[r2SCAN+rVV10] AlGa2S4 [P6_3/mmc]: energy of formation = -0.95 eV/atom
[DFT-r2SCAN] CuIr31 [Pm-3m], spin polarisation off: energy of formation = 0.01 eV/atom
[DFT-r2SCAN] W3Ni4Pt2 [P21/m]: energy of formation = -0.14 eV/atom
[DFT-r2SCAN] NaBTeO5 [C2/c]: energy of formation = -1.69 eV/atom
[DFT-r2SCAN] Au3CuY3CaSi4 [P6_3/mmc]: energy of formation = -0.82 eV/atom
[r2SCAN+rVV10] NaBiTiO4 [Pbcm]: energy of formation = -2.33 eV/atom
[r2SCAN+rVV10] Ga4Zn3HgSb4Te4 [Cm], spin polarisation off: energy of formation = -0.30 eV/atom
[DFT-r2SCAN] AlNi2Mg2 [I4/mmm]: energy of formation = -0.33 eV/atom
[DFT-r2SCAN] MoAs2S [P-1]: energy of formation = -0.43 eV/atom
[r2SCAN+rVV10] calcium peroxide (CaO2) [I4/mmm]: energy of formation = -2.15 eV/atom; vs measured: formation enthalpy -652.7 kJ/mol (C11, 298.15 K)
[DFT-r2SCAN] TiTaO3(PO4) [Pc]: energy of formation = -2.91 eV/atom
[DFT-r2SCAN] Al32Co15Zr12 [P4/mmm]: energy of formation = -0.56 eV/atom